Computed values

We ran r2SCAN on HSE06 geometries on B on C's site next to Mg on C's site in C (Fd-3m) (charge +1, spin 1, about C3v symmetry, nucleus: C with 4 C at 1.48 to 1.55 Å, 1.48 Å from the atom with the most spin, mean of 3 alike) (remark: in a test radical the isotropic part was over 25% off the all-electron value) and found that its ¹³C isotropic hyperfine parameter a$_{iso}$ is -7.12 MHz and its anisotropic ¹³C HFC A$_{aniso}$ (A∥ = A$_{iso}$ + 2A_aniso) is 0.98 MHz.
We ran r2SCAN on HSE06 geometries on substitutional Mo on the Si site (Mo$_{\mathrm{Si}}$) in 4H-SiC (P6$_3$mc) (4H polytype, charge +1, spin 1/2, on the quasi-cubic site of Si, about Cs symmetry, nucleus: C with 3 Si at 1.89 to 1.91 Å and 1 Mo at 2.01 Å, 2.01 Å from the atom with the most spin) (remark: in a test radical the isotropic part was over 25% off the all-electron value) and found that its ¹³C isotropic hyperfine parameter a$_{iso}$ is -11.3 MHz and its anisotropic ¹³C HFC A$_{aniso}$ (A∥ = A$_{iso}$ + 2A_aniso) is 1.86 MHz.